Calculated properties

Task: estimate the HSE06 result for Ga on Ge's site next to a vacancy of Ge in diamond-cubic Ge in Fd-3m (at the measured lattice, charge 0, spin 1/2, about Cs symmetry, nucleus: Ge with 4 Ge at 2.45 to 2.46 Å, 4.15 Å from the atom with the most spin, mean of 2 alike) (remark: sensitive to the k-mesh; rough, as it's sensitive to the k-mesh; the isotropic part lacks core polarization).
Answer: germanium-73 hyperfine tensor eigenvalue closest to zero -11.5 MHz, ⁷³Ge hyperfine principal value A$_2$ (ordered by magnitude) -11.9 MHz and germanium-73 hyperfine interaction along the principal axis of strongest coupling -17.7 MHz

Task: estimate the HSE06 result for Cr on Ge's site in rutile GeO2 in P42/mnm (charge -1, spin 3/2, about D2h symmetry, nucleus: Ge with 6 O at 1.84 to 1.92 Å, 3.43 Å from the atom with the most spin, mean of 4 alike) (remark: the isotropic part lacks core polarization).
Answer: germanium-73 hyperfine tensor eigenvalue closest to zero -0.98 MHz, ⁷³Ge hyperfine principal value A$_2$ (ordered by magnitude) -1.00 MHz and germanium-73 hyperfine interaction along the principal axis of strongest coupling -1.29 MHz